With r2SCAN, we obtain for the (53-3) surface of Ti6Ru6OsAl (C2/m) a work function of 3.87 eV.

With r2SCAN, we obtain for Cd2AlSbO6 (P21/c) a bulk modulus of 201 GPa.

With r2SCAN, we obtain for Mn5Rh4Au4Si (Cmmm) a volume of 14.9 Å³ per atom.

With r2SCAN, we obtain for VTi₁₁Si₆ (P3̄1m) a formation energy of -0.64 eV per atom.

Calculations on Al₂AgBr₈ (C2/m) with r2SCAN+rVV10 yield a formation energy of -0.98 eV per atom.

With r2SCAN, we obtain for Ba4GeO3 (P21/m) a volume of 24.4 Å³ per atom.

Calculations on RuNiTa₂(1 1 2) (Cmcm) with r2SCAN yield a surface energy of 2.61 J/m².

Calculations on ordered Tl₄Al₂SiTe₁.₅Se₅.₅ (P1) with G0W0 from r2SCAN yield a calculated band gap by G0W0 of 2.41 eV.

With r2SCAN+rVV10, we obtain for Cd₃AsTe₂ (Cmc2₁) a bulk modulus of 44 GPa.

With r2SCAN, we obtain for a neutral missing Ti atom (V(Ti)) in AlRu₆Ti₃Si₂ (Immm) (Ti-rich) a formation energy of 5.00 eV.

Calculations on cadmium monosulfide (CdS) (P4/nmm) with r2SCAN+rVV10 yield a density of 5.54 g/cm³, an energy above competing phases of 182 meV/atom and a cohesive energy of 2.81 eV/atom. In experiments on CdS (P63mc), the cohesive energy is 2.84 eV per atom (heats of formation). In experiments on CdS (greenockite, P63mc), the density is 4.9 g/cm³ (298 K, specific gravity).

With r2SCAN+rVV10, we obtain for BiSn₂Sr (Cmcm) a density of 7.14 g/cm³, an energy above competing phases of 64 meV/atom, a cohesive energy of 3.27 eV/atom and a states at Fermi level of 0.38 per eV per atom.

With r2SCAN+U, we obtain for MoTaO₅ (C2/m) (remark: the magnetic order is undecided) a magnetic moment of 0.00 μB per atom.

Calculations on CaPtSi (P213) with r2SCAN yield a volume of 21.2 Å³ per atom.

Calculations on a neutral missing O atom (V(O)) in BeLi₂O₂ (P2₁/c) (O-rich) with r2SCAN yield a formation energy of 7.38 eV.

Calculations on Bi₂Cu₃Pt₂Sb₄(0001) (P3̄m1) with r2SCAN+D4 yield a work function of 4.01 eV.

Calculations on sulfur(VI) oxide (SO₃) (P2₁/c) with r2SCAN+rVV10 yield a density of 2.62 g/cm³, an energy above competing phases of -205 meV/atom and a cohesive energy of 4.07 eV/atom. When it is measured, the density is 2.42 g/cm³ (asbestos-like form). When SO3 (phase not stated) is measured, the cohesive energy is 1480.8 kJ/mol (enthalpy of atomisation at 298.15 K).

With r2SCAN+rVV10, for its lowest face, we obtain for Zr₃ScC₃ (P2/m) a surface energy of 1.89 J/m² and a work function of 3.46 eV.

With r2SCAN+U, we obtain for Fe₂YO₅ (Pbam) a volume of 11.3 Å³ per atom.

With r2SCAN, we obtain for Nb7VO20 (Immm) (no spin) a formation energy of -2.83 eV per atom.

Calculations on a H interstitial defect (Hᵢ) in TaLiO₂ (P6₃/mmc) with r2SCAN+rVV10, against HSE06's band edges yield a defect's donor level, below the conduction-band bottom of 0.94 eV, a defect's acceptor level, above the valence-band top of 1.76 eV and a defect's deepest level, from the nearer band edge of 0.94 eV.

Calculations on Ba₂O₃ (C2/m) with r2SCAN+rVV10 yield a shear modulus of 37 GPa and a Young's modulus of 95 GPa.

Calculations on Tl2Ag7Zn16Al7Te32 (Cm) with r2SCAN yield a volume of 30.2 Å³ per atom.

Calculations on the (10-11) surface of Zr9Ta7N24 (R3) with r2SCAN yield a surface energy of 1.47 J/m².

With PBEsol, we obtain for Al₃Pt₆Ge₂Si (P2₁) a magnetic moment of 0.00 μB per atom.

Calculations on HgTiO3 (R-3c) with r2SCAN yield a shear modulus of 87 GPa and a Young's modulus of 230 GPa.

Calculations on EuTa7O19 (P6322) with HSE06 yield a calculated least direct gap of 2.77 eV.

With r2SCAN, we obtain for Mn₂Gd₂O₇ (Fd3̄m) a magnetic moment of 1.82 μB per atom.

Calculations on Al₃KO₅ (P2₁2₁2₁) with r2SCAN yield a formation energy of -3.06 eV per atom.

With r2SCAN+rVV10, we obtain for the (001) surface of Hg11Te13 (P-42m) (remark: perhaps lowered by a distortion) a surface energy of 0.09 J/m².

With HSE06, we obtain for HgBaO₂ (R3̄m) a calculated band gap of 3.98 eV.

With r2SCAN, we obtain for IrNiTbAs₂(1 0 0) (P4/nmm) (non-spin-polarized) a surface energy of 1.08 J/m².